DFT results

BCTi [P6₃/mmc, no. 194], lattice parameters set to ScBC values by GGA-PBEsol → density of states within about 0.2 eV of the Fermi level 0.574 states/eV per atom, Drude plasma energy (mean over directions) 6.309 eV, Drude plasma energy (in the basal plane) 6.131 eV, Drude plasma energy (along c) 6.651 eV, resistivity times mean free path, ρλ (mean over directions) 6.281 10⁻¹⁶ Ω m², resistivity times mean free path, ρλ (in the basal plane) 6.816 10⁻¹⁶ Ω m²